Simulation summary

compound & space group & case & method & remark & result \\
\hline
O vacancy with added H near the amorphous SiO$_{2}$/amorphous InGaZnO$_{4}$ interface (model 2) & - & distance from interface 2 into the amorphous SiO$_{2}$: 1.8 Å & HSE06 hybrid DFT & one site in one model; includes a wider rearrangement of the stack; not checked against measurements & H binding energy relative to interstitial H 5.0 Å into a-SiO$_{2}$, positive if bound, E$_{F}$ at the CBM of a-InGaZnO$_{4}$ 1.39 eV \\
substitutional S at the Co site 0.9 Å below the Co/Si-terminated CoSi(100) surface & - & optimized geometry has S off its nominal site & rev-vdW-DF2 & metastable, as the impurity lies lower away from the site & z(S) − z(top atoms of clean surface) 1.03 Å; off-centre displacement of the sulfur atom 1.98 Å; shortest S–Si distance 2.16 Å; shortest S–Co distance 2.41 Å; AIM atomic charge q_S -0.83 e; maximum host-atom displacement 0.27 Å \\
amorphous 3:1:2 indium-gallium-zinc oxide & - & In atom (bonded to 6 O; 3.47 Å from the defect) at interstitial H (charge -1; as H on metal; nearest metals Zn at 1.8 Å, In at 1.8 Å, Ga at 2.3 Å, Zn at 2.6 Å and In at 3.5 Å) & LAK on r2SCAN geometries & such values missed their lab check, which had only other elements; a learned potential made the glass; usually not the lowest form at this charge & ¹¹⁵In C_Q 218 MHz \\
RuO$_{2}$ & P4$_{2}$/mnm & H interstitial, H$_{2}$ partial pressure of 1 bar, provided no compound precipitates & r2SCAN meta-GGA & not checked against measurements; run without spin, though r2SCAN would give the crystal moments; beyond the dilute limit, so only a formal value & common logarithm of the equilibrium H-to-host atom ratio in solid solution at 100 °C -1.7 \\
gas-phase dissociative ionization e⁻ + GeHEt → GeH⁺ + C2H5 + 2 e⁻ & - & - & ωB97M-V//ωB97X-D3(BJ) & not checked against measurements & thermochemical reaction threshold ΔE(0 K) 10.20 eV \\
O-vacancy defect near the interface of an amorphous HfO$_{2}$ film on amorphous InGaZnO$_{4}$ & - & 1.5 Å into the amorphous HfO2 from interface 2, total charge 0, reaction: the O vacancy + H2 → 2 H on its cations & r2SCAN + transition-state theory with a kT/h prefactor & one path at one site in one model; the reactants have a lower arrangement; not checked against measurements & log10 of the ZPE-corrected forward rate constant in s⁻¹ at 125 °C 8.4; log10 of the ZPE-corrected forward rate constant in s⁻¹ at 400 °C 10.5 \\
elementary step Al(CH$_{3}$)F$_{2}$* + * → AlF$_{2}$* + CH$_{3}$* on Mo(111) & - & - & rev-vdW-DF2 & this method puts whole depositions too far uphill & reaction energy relative to isolated adsorbed species, without coadsorbate interactions 0.18 eV \\
fully oxygen-covered TiN(111), with the O adatoms extending the N sublattice and a third of them carrying H & - & N atom (in C8H27MoN4; bonded to H, 2 C and Mo; donating 2 H bonds to O; one of 3 alike) of reacted Mo(NMe2)4 (turned into C8H27MoN4 (with H3 from the slab, on O)), coverage 1.08 × 10¹⁴ cm⁻² & r2SCAN ΔSCF on r2SCAN+rVV10 geometries & its lab check passed, but had no case like this; an idealized termination; other products may be lower; the hole is probably overscreened in this small cell & N 1s binding energy (referenced to the Fermi level, calibrated to one measured line) 400.35 eV; ΔBE(N 1s) vs. the substrate peak 3.13 eV; core-hole screening contribution to the N 1s BE shift relative to the substrate signal 1.86 eV \\
low-density amorphous InGaZnO$_{4}$ (4.75 g/cm³) & - & Ga atom (bonded to 4 O; 2.05 Å from the defect) at an O vacancy (charge 0; the missing O was bonded to 2 Ga and 1 Zn; nearest metals Ga at 2.1 Å, Ga at 2.4 Å, Zn at 2.6 Å, In at 3.6 Å and In at 3.6 Å) & LAK on r2SCAN geometries & such values missed their lab check; a learned potential made the glass & nuclear quadrupole coupling constant C_Q of ⁷¹Ga -16.5 MHz \\
RhAl (111) & Pm$\bar{3}$m & slab thickness 15.5 Å, surface cell 1×1, ions relaxed, plane spacing d = 0.86 Å at the cut, as-cut terminations Al and Rh, Rh side, Al atom at depth 0.64 Å (outermost atom at 0) & r2SCAN meta-GGA & - & outward displacement from the ideal bulk position 0.03 Å; displacement parallel to the surface from the ideal bulk site 0.00 Å; Bader charge 1.78 e; shortest aluminum-rhodium distance 2.514 Å \\
wurtzite CdS & P6$_{3}$mc & Si interstitial & r2SCAN+rVV10 & the spin is unsure; a lower state may be missing; the guest may have taken a host atom's site & no. of unpaired e⁻ (charge +4) 0.0 \\
gaseous Al(iBu)Cl2 & - & name: dichloro(isobutyl)aluminium & binary-encounter-Bethe (BEB) theory on Hartree-Fock orbitals with an ωB97M-V threshold & not checked against measurements & total electron ionization cross section at 100 eV 18.3 Å²; total electron ionization cross section at 200 eV 14.3 Å²; total electron ionization cross section at 500 eV 8.24 Å²; total electron ionization cross section at 1000 eV 4.96 Å² \\
a free-standing (111) film of 3 cation layers cut from polar orthorhombic (Pca21) HfO2 & - & polar axis c, with 4 H2O taken up on each face and 1 × (H⁺ taken off on the positive face and H⁺ added on the negative face) per 45 Å² cell & PBEsol on r2SCAN+rVV10 geometries & not checked against measurements; some molecules are loosely bound and turn easily; sensitive to the arrangement of H & ΔE$_{vac}$ (P+ surface minus P− surface) 0.83 eV \\
bare Ru(0001) slab & - & reaction CoCp(CO)2 → Co(C5H5)(CO)* + CO* (CoCp(CO)2 = dicarbonyl(cyclopentadienyl)cobalt) at a full inhibitor layer of acetylacetone (enol) (bound by Hacac → C5H7O2* + ½ H2; 2.5 per nm²), less one molecule per cell,, supercell area of 1.57 nm² & optB88-vdW//r2SCAN+rVV10 & not checked against measurements; from a constrained structure, not a true saddle & apparent activation energy relative to the separated reactants -2.11 eV \\
adatom of silicon on the Si-terminated (011) facet of PdSi in the MnP structure & - & ideal bulk truncation, energetically most favorable termination & r2SCAN meta-GGA & not checked against measurements; this ideal face wouldn't be stable in equilibrium & harmonic TST attempt frequency for the hop across [100] 93 THz; TS imaginary frequency, magnitude, across [100] 2.2 THz \\
Sc-doped wurtzite GaN with Sc on 33.3% of cation sites, confined to alternate (0001) planes & - & Ga$_{32}$Sc$_{16}$N$_{48}$ supercell, zero stress, monodomain & r2SCAN meta-GGA & the same calculation in r2SCAN+rVV10 missed its lab check & piezoelectric strain coefficient d$_{33}$ 7.4 pm/V; piezoelectric strain coefficient d$_{31}$ -3.1 pm/V; piezoelectric strain coefficient d$_{15}$ -4.1 pm/V; effective d33,f of a film clamped by its substrate, along c 4.68 pm/V \\